Simulation summary

We ran PBEsol on HSE06 geometries on F on C's site next to Mg on Si's site in 4H-SiC (P63mc) (4H polytype, charge 0, spin 1/2, on the hexagonal site of C and the quasi-cubic site of Si, about C1 symmetry, nucleus: Si with 4 C at 1.87 to 1.90 Å, 3.11 Å from the atom with the most spin) (remark: this charge is never the stable one) and found that its net spin within the atom's Voronoi cell is 0.011 electrons.
We ran r2SCAN on HSE06 geometries on an Y-for-Hf substitution next to a Ta-for-Hf substitution (Y_Hf–Ta_Hf) in orthorhombic hafnium oxide (No. 29) (charge -1, spin 1/2, about C1 symmetry, nucleus: Hf with 7 O at 2.04 to 2.24 Å, 3.47 Å from the atom with the most spin) (remark: the electron may be partly the host's own) and found that its net spin within the atom's Voronoi cell is 0.007 electrons.